[r2SCAN on r2SCAN+rVV10 geometries] clean (010) face of orthorhombic NiSi (Pnma, shortest axis b), surface Ni atom (bonded to 4 Si, and to 2 C of the adsorbate; 0.2 Å above the adsorbate-free surface's top heavy atom) beside intact adsorbed benzene, 0.89 nm⁻² coverage (remark: the thin slab distorts; the surface is metastable, as it has a lower form): ground-state Bader charge of Ni = -0.33 e, net Bader charge of the core-ionized nickel atom, core-hole charge included = 0.01 e
[r2SCAN on r2SCAN+rVV10 geometries] bare (110) face of NiAl, surface Ni atom (bonded to 6 Al and 3 Ni, and to 2 C of the adsorbate; level with the adsorbate-free surface's top heavy atom) beside intact adsorbed thiophene, 1.08 nm⁻² coverage: ground-state Bader charge of Ni = -1.19 e, net Bader charge of the core-ionized nickel atom, core-hole charge included = -0.58 e